{"formula": "Cu", "sg": "Fm-3m", "case": "random substitution of copper by hafnium, 2.9 per 100 lattice sites", "xc": "GGA-PBEsol", "typical nearest-neighbor distance d(Hf–Hf) [Å]": 4.00, "typical nearest-neighbor distance from Hf to Cu [Å]": 2.58, "typical nearest-neighbor distance d(Cu–Cu) [Å]": 2.49}